Crystal	Case	Method	Remark	Thermochemical threshold energy at 0 K [eV]
gas-phase dissociative electron attachment e⁻ + ZrCl3(dmp) → ZrCl3 + dmp⁻	dmp: 3-dimethylaminopropyl	PBE0-D3(BJ)//ωB97X-D3(BJ)	not checked against measurements	3.76
gas-phase ion-pair formation e⁻ + InMe(dmae) → InMe⁻ + dmae⁺ (rearranged) + e⁻	dmae: 2-dimethylaminoethoxo	PBE0-D3(BJ)//ωB97X-D3(BJ)	not checked against measurements	7.05
gas-phase dissociative ionization e⁻ + C5Me5H → C10H15 (SMILES [CH2]C1=C(C)C(C)C(C)=C1C) + H⁺ + 2 e⁻	parent molecule: pentamethylcyclopentadiene	ωB97M-V//ωB97X-D3(BJ)	-	17.07
dissociative attachment process e + SiHClI2 → I + SiHClI⁻ in the gas phase	-	B2GP-PLYP-D3(BJ)//ωB97X-D3(BJ)	not checked against measurements	0.53
gas-phase ion-pair formation e⁻ + 4-CF3C6H4NH2 → C7H6F2N⁺ (SMILES Nc1ccc([C](F)F)cc1) + F⁻ + e⁻	parent molecule: 4-(trifluoromethyl)aniline	r2SCAN-D4//ωB97X-D3(BJ)	not checked against measurements	7.61
the gas-phase dissociative ionization e⁻ + MoCl2(OEt) → MoCl(OEt)⁺ + Cl + 2 e⁻	-	PBE0-D3(BJ)//ωB97X-D3(BJ)	not checked against measurements	11.51
gas-phase dissociative ionization e⁻ + CuCl(NMe3) → CuCl⁺ + NMe3 + 2 e⁻	-	PBE0-D3(BJ)//ωB97X-D3(BJ)	not checked against measurements	11.80
gas-phase dissociative electron attachment e⁻ + Si(NMe2)3(OiPr) → Si(NMe2)2(OiPr)⁻ + NMe2	-	r2SCAN-D4//ωB97X-D3(BJ)	not checked against measurements	2.87
gas-phase dissociative electron attachment e⁻ + GeMe2(iPr) → GeMe(iPr) + CH3⁻	-	B2GP-PLYP-D3(BJ)//ωB97X-D3(BJ)	not checked against measurements	2.14
the gas-phase ion-pair formation e⁻ + PMe2 → PMe⁺ + CH3⁻ + e⁻	-	ωB97M-V//ωB97X-D3(BJ)	not checked against measurements	11.57
gas-phase dissociative ionization e⁻ + ZnMe(NSi2H6) → Zn(NSi2H6)⁺ + CH3 + 2 e⁻	-	ωB97M-V//ωB97X-D3(BJ)	not checked against measurements	11.43
the gas-phase dissociative ionization e⁻ + WO2Me2 → WO2Me + CH3⁺ + 2 e⁻	-	PBE0-D3(BJ)//ωB97X-D3(BJ)	not checked against measurements	13.51
the gas-phase dissociative ionization e⁻ + MoClBr4 → MoClBr3⁺ + Br + 2 e⁻	-	ωB97M-V//ωB97X-D3(BJ)	not checked against measurements	9.68
gas-phase dissociative electron attachment e⁻ + Ru(NMe2) → Ru + NMe2⁻	-	B2GP-PLYP-D3(BJ)//ωB97X-D3(BJ)	not checked against measurements; an atom's spin-orbit lowering may be too small	1.83
ion-pair production in the gas phase (e + HfCl3(OCH2CF3) → HfCl3⁺ + OCH2CF3⁻ + e)	-	ωB97M-V//ωB97X-D3(BJ)	not checked against measurements	10.69
gas-phase dissociative electron attachment e⁻ + SbEtCl2 → SbEtCl⁻ + Cl	-	CCSD(T)//ωB97X-D3(BJ)	not checked against measurements	1.98